Simulation summary

gaseous NiCl2(AsH3), name: (arsine)dichloronickel; ωB97M-V//ωB97X-D3(BJ) (remark: spin-contaminated); Cl(3p) character of the hole left by vertical ionisation 43 %; As(4p) character of the hole left by vertical ionisation 25 %; Ni(3d) character of the hole left by vertical ionisation 16 %; As(4s) character of the hole left by vertical ionisation 8 %; H(1s) character of the hole left by vertical ionisation 4 %; RMS radius of the vertically ionized orbital 2.2 angstrom
gaseous InCl3(OMe2), name: trichloro(dimethyl ether)indium; ωB97M-V//ωB97X-D3(BJ); Cl(3p) character of the hole left by vertical ionisation 99 %; RMS radius of the vertically ionized orbital 1.9 angstrom
gaseous InHMeCl, name: chlorohydrido(methyl)indium; ωB97M-V//ωB97X-D3(BJ); Cl(3p) character of the hole left by vertical ionisation 42 %; C(2p) character of the hole left by vertical ionisation 33 %; H(1s) character of the hole left by vertical ionisation 16 %; In(5p) character of the hole left by vertical ionisation 5 %; RMS radius of the vertically ionized orbital 2.2 angstrom
gaseous ZnCl2(NHMe2), name: dichloro(dimethylamine)zinc; ωB97M-V//ωB97X-D3(BJ); Cl(3p) character of the hole left by vertical ionisation 57 %; N(2p) character of the hole left by vertical ionisation 26 %; Zn(3d) character of the hole left by vertical ionisation 6 %; H(1s) character of the hole left by vertical ionisation 5 %; RMS radius of the vertically ionized orbital 2.3 angstrom
gaseous WCl5(OiPr), name: pentachloro(isopropoxo)tungsten; ωB97M-V//ωB97X-D3(BJ); Cl(3p) character of the hole left by vertical ionisation 99 %; RMS radius of the vertically ionized orbital 2.1 angstrom
gaseous BCl3(OH2), name: aquatrichloroboron; ωB97M-V//ωB97X-D3(BJ); Cl(3p) character of the hole left by vertical ionisation 100 %; RMS radius of the vertically ionized orbital 2.1 angstrom
gaseous HfCl3(O2CH), name: trichloro(formato)hafnium; ωB97M-V//ωB97X-D3(BJ); Cl(3p) character of the hole left by vertical ionisation 99 %; RMS radius of the vertically ionized orbital 2.3 angstrom
gaseous SnEtCl3, name: trichloro(ethyl)tin; ωB97M-V//ωB97X-D3(BJ); Cl(3p) character of the hole left by vertical ionisation 40 %; C(2p) character of the hole left by vertical ionisation 40 %; H(1s) character of the hole left by vertical ionisation 9 %; Sn(5p) character of the hole left by vertical ionisation 5 %; RMS radius of the vertically ionized orbital 2.3 angstrom